Computed values

WC predicts that a (111)-oriented slab of Pt (≈9 Å thick, Pt → Ni substitution at the outermost Pt sites) has a N(E) within ~0.2 eV of E_F of 1.834 states/eV per atom, a near-E_F spin polarization of -67.65 % and a largest atomic spin magnetic moment of 0.890 μ_B. MS-B86bl gives a Sc atom occupying a Sr lattice site (ScSr) in SrWO4 [C2/c, #15] (1 out of 4) a total spin moment m_s of the cell of 0.965 μ_B and a largest atomic spin magnetic moment of 0.535 μ_B.